DFT results

Fe5Ir (P4/mmm, #123), (101) face, 8.0 Å film by r2SCAN => work function Φ 4.11 eV
MgCu3Zn2, (10-10)-oriented film, about 11 Å thick, with Ag for the outermost Cu by PBEsol (remark: doubtful) => D(E) averaged from about 0.2 eV below to about 0.2 eV above E_F 0.389 states/eV per atom
ordered Sc0.25In0.5Al0.25N (Amm2, #38), neutral In_i, 32-atom cell, from the pure elements by SCAN (remark: doubtful: it includes the strain energy of another functional's geometry) => energy of formation 5.36 eV
MgSc2MnO6 (R-3, #148) by HSE06 => average volume per atom 10.5 A^3/atom
WCr3 (Fm-3m), (110) surface, 8.2 Å film by HSE06 => work function Φ 4.84 eV
FeRh5Ga4 (P4/mmm, #123), (110) face, 4.2 Å film by HSE06 (remark: doubtful: it includes the strain energy of another functional's geometry) => specific surface energy 1.75 J/m²
ordered Mg0.25Hg0.75Te (R3m, #160), (11-20) face, 6.9 Å film by HSEsol => E_vac − E_VBM 5.52 eV
orthorhombic MnAl₆, Bi substitutional on Al (site 2 of 3), 1 in 24 by AM05 => D(E) averaged from about 0.4 eV below to about 0.4 eV above E_F 0.367 states/eV per atom